First-principles data

PtF4 adsorbate on Pt(111) by detailed balance with unit sticking on RPBE//rev-vdW-DF2 (remark: the same calculation in rev-vdW-DF2 missed its lab check on binding energies) -> log10(k_des/s⁻¹) at 200 °C 1.7, log10(k_des/s⁻¹) at 300 °C 4.3, log10(k_des/s⁻¹) at 400 °C 6.1
Al(N(CH3)2)I2 adsorbed on Al/Cu-terminated θ-CuAl2(101) by detailed balance with unit sticking on r2SCAN+rVV10//rev-vdW-DF2 (remark: the same calculation in rev-vdW-DF2 missed its lab check on binding energies) -> log10(k_des/s⁻¹) at 200 °C -8.1, log10(k_des/s⁻¹) at 300 °C -3.5, log10(k_des/s⁻¹) at 400 °C -0.3
SiCl4 adsorbate on Rh(100) by detailed balance with unit sticking on optB88-vdW//rev-vdW-DF2 (remark: the same calculation in rev-vdW-DF2 missed its lab check on binding energies) -> log10(k_des/s⁻¹) at 200 °C 8.7, log10(k_des/s⁻¹) at 300 °C 9.8, log10(k_des/s⁻¹) at 400 °C 10.6
AlI(ads) on Ni2Al3(10-11) with Al termination by detailed balance with unit sticking on RPBE//rev-vdW-DF2 (remark: the same calculation in rev-vdW-DF2 missed its lab check on binding energies) -> log10(k_des/s⁻¹) at 200 °C -6.2, log10(k_des/s⁻¹) at 300 °C -2.3, log10(k_des/s⁻¹) at 400 °C 0.4
O2 adsorbate on a Si/Ti-terminated (131) slab of C54-type TiSi2 (bulk axes a < b < c) by detailed balance with unit sticking on RPBE//rev-vdW-DF2 (remark: the same calculation in rev-vdW-DF2 missed its lab check on binding energies; some starts fell apart, so it may be short-lived) -> log10(k_des/s⁻¹) at 200 °C -9.5, log10(k_des/s⁻¹) at 300 °C -5.0, log10(k_des/s⁻¹) at 400 °C -1.8
AlI adsorbed on Al/Cu-terminated η2-CuAl(001) (axes b < c < a) by detailed balance with unit sticking on r2SCAN+rVV10//rev-vdW-DF2 (remark: the same calculation in rev-vdW-DF2 missed its lab check on binding energies) -> log10(k_des/s⁻¹) at 200 °C -8.3, log10(k_des/s⁻¹) at 300 °C -4.1, log10(k_des/s⁻¹) at 400 °C -1.2
Ir(C2H4)2(acac) adsorbed on Ir(100), acac: acetylacetonate by detailed balance with unit sticking on r2SCAN+rVV10//rev-vdW-DF2 (remark: the same calculation in rev-vdW-DF2 missed its lab check on binding energies) -> log10(k_des/s⁻¹) at 200 °C -25.9, log10(k_des/s⁻¹) at 300 °C -17.9, log10(k_des/s⁻¹) at 400 °C -12.3
CH3CH2CH3 on Co/Si-terminated CoSi2(110) by detailed balance with unit sticking on r2SCAN+rVV10//rev-vdW-DF2 (remark: the same calculation in rev-vdW-DF2 missed its lab check on binding energies) -> log10(k_des/s⁻¹) at 200 °C 11.1, log10(k_des/s⁻¹) at 300 °C 11.8, log10(k_des/s⁻¹) at 400 °C 12.2
AlH2(CH3)(ads) on NiAl(100) with Al termination by detailed balance with unit sticking on r2SCAN+rVV10//rev-vdW-DF2 (remark: the same calculation in rev-vdW-DF2 missed its lab check on binding energies) -> log10(k_des/s⁻¹) at 200 °C -14.8, log10(k_des/s⁻¹) at 300 °C -9.3, log10(k_des/s⁻¹) at 400 °C -5.4
AlF2I adsorbed on Al-terminated D023-ZrAl3(110) by detailed balance with unit sticking on RPBE//rev-vdW-DF2 (remark: the same calculation in rev-vdW-DF2 missed its lab check on binding energies) -> log10(k_des/s⁻¹) at 200 °C 0.1, log10(k_des/s⁻¹) at 300 °C 3.1, log10(k_des/s⁻¹) at 400 °C 5.2
CH3F adsorbed on Si-terminated ZrSi2(021) (axes c < a < b) by detailed balance with unit sticking on rev-vdW-DF2 (remark: this method missed its lab check on binding energies) -> log10(k_des/s⁻¹) at 200 °C 12.3, log10(k_des/s⁻¹) at 300 °C 12.6, log10(k_des/s⁻¹) at 400 °C 12.8
HfBr4 on Hf/N-terminated HfN(100) by detailed balance with unit sticking on rev-vdW-DF2 (remark: this method missed its lab check on binding energies) -> log10(k_des/s⁻¹) at 200 °C -28.8, log10(k_des/s⁻¹) at 300 °C -20.6, log10(k_des/s⁻¹) at 400 °C -14.9